formula	symmetry	case	method	remark	result
cubic yttrium sesquioxide	-	Bi-on-Y substitution, Y site in a shell of 6 O, mean radius 2.28 Å, charge states +2 and +1 with net moments of 0 μB and 1 μB respectively	HSE06	one charge is never the lowest (negative U); such energies were too low in their lab check	E$_{em}$^vert (e⁻ capture, initial q = +2) 2.33 eV; E$_{opt}$ (vertical), electron photoionization to the conduction band from charge +1 5.00 eV
cubic boron monoarsenide	-	Ti-on-B substitution, total magnetic moment 1 μB for q = 0 and 2 μB for q = -1	HISS	such values missed their lab check	E$_{em}$^vert (e⁻ capture, initial q = 0) 0.58 eV; E$_{opt}$ (vertical), electron photoionization to the conduction band from charge -1 0.64 eV; vertical PL energy, valence band hole captured by the defect at q = -1 1.51 eV; vertical absorption energy for exciting a valence band electron to the defect at charge 0 1.57 eV
alpha-quartz SiO2	P3221	Mg on Si's site next to P on Si's site, net spin 1 μB at charge 0 and 0 μB at charge -1	HISS	such values missed their lab check	E$_{em}$^vert (e⁻ capture, initial q = 0) 4.41 eV; E$_{opt}$ (vertical), electron photoionization to the conduction band from charge -1 7.43 eV; vertical PL energy, valence band hole captured by the defect at q = -1 1.54 eV; vertical absorption energy for exciting a valence band electron to the defect at charge 0 4.57 eV
diamond cubic elemental silicon	No. 227	Ge-N pair (Ge$_\text{Si}$–N$_\text{i}$), total magnetic moment 0 μB for q = +1 and 1 μB for q = 0	DD-r2SCAN	such values missed their lab check	E$_{em}$^vert (e⁻ capture, initial q = +1) 0.61 eV; E$_{opt}$ (vertical), electron photoionization to the conduction band from charge 0 0.89 eV; vertical PL energy, valence band hole captured by the defect at q = 0 0.26 eV; vertical absorption energy for exciting a valence band electron to the defect at charge +1 0.54 eV
2H-aluminium nitride	-	Zn-vacancy pair (Zn$_\text{Al}$–v$_\text{Al}$), total magnetic moment 2 μB for q = 0 and 3 μB for q = -1	DD-r2SCAN	the spin is unsure; may be a broken-symmetry spin state; such values missed their lab check	E$_{em}$^vert (e⁻ capture, initial q = 0) 3.92 eV; E$_{opt}$ (vertical), electron photoionization to the conduction band from charge -1 5.22 eV; vertical PL energy, valence band hole captured by the defect at q = -1 1.42 eV; vertical absorption energy for exciting a valence band electron to the defect at charge 0 2.72 eV
anatase TiO2	I41/amd	Cu on Ti's site, net spin 4 μB at charge +1 and 3 μB at charge 0	HSE06	the same atoms are lower as another defect; such energies were too low in their lab check	E$_{em}$^vert (e⁻ capture, initial q = +1) 1.77 eV
monoclinic hafnium(IV) oxide	-	Sc-vacancy pair (Sc$_\text{Hf}$–v$_\text{O}$), O site in a shell of 4 Hf, mean radius 2.20 Å, charge states -1 and -2 with net moments of 0 μB and 1 μB respectively	HSE06	the pair isn't bound at some charges; the host also self-traps holes; such energies were too low in their lab check	vertical PL energy, valence band hole captured by the defect at q = -2 4.83 eV
monoclinic gallium sesquioxide	-	Li-vacancy pair (Li$_\text{Ga}$–v$_\text{O}$), with the Ga site 4-coordinated by O (⟨d⟩ = 1.84 Å) and the O site 3-coordinated by Ga (⟨d⟩ = 1.91 Å), net spin moment 1 μ_B at q = +1, 0 μ_B at q = 0	r2SCAN	such energies were too low in their lab check	E$_{em}$^vert (e⁻ capture, initial q = +1) 1.64 eV
hafnium zirconate	No. 7	Ga-vacancy pair (Ga$_\text{Hf}$–v$_\text{O}$), O site, 2 Hf + 1 Zr neighbours at a mean 2.11 Å, net moment 1 μB at charge 0 and 0 μB at charge -1	HISS	one charge is never the lowest (negative U); such values missed their lab check	E$_{em}$^vert (e⁻ capture, initial q = 0) 0.80 eV; E$_{opt}$ (vertical), electron photoionization to the conduction band from charge -1 4.36 eV
wurtzite gallium mononitride	No. 186	Ca-Mn pair (Ca$_\text{Ga}$–Mn$_\text{Ga}$), total magnetic moment 2 μB for q = +1 and 3 μB for q = 0	HSE06	such energies were too low in their lab check	E$_{em}$^vert (e⁻ capture, initial q = +1) 1.61 eV; E$_{opt}$ (vertical), electron photoionization to the conduction band from charge 0 3.01 eV; vertical PL energy, valence band hole captured by the defect at q = 0 0.21 eV; vertical absorption energy for exciting a valence band electron to the defect at charge +1 1.60 eV
sinoite (disilicon dinitride oxide)	-	Cr-on-Si substitution, total magnetic moment 2 μB for q = 0 and 3 μB for q = -1	HISS	such values missed their lab check	E$_{em}$^vert (e⁻ capture, initial q = 0) 2.74 eV; E$_{opt}$ (vertical), electron photoionization to the conduction band from charge -1 5.24 eV; vertical PL energy, valence band hole captured by the defect at q = -1 2.19 eV; vertical absorption energy for exciting a valence band electron to the defect at charge 0 4.69 eV
zincblende zinc monoselenide	-	missing Zn atom, total magnetic moment 1 μB for q = +1 and 0 μB for q = 0	HISS	the same atoms are lower as another defect; such values missed their lab check	E$_{em}$^vert (e⁻ capture, initial q = +1) 2.11 eV; vertical absorption energy for exciting a valence band electron to the defect at charge +1 0.75 eV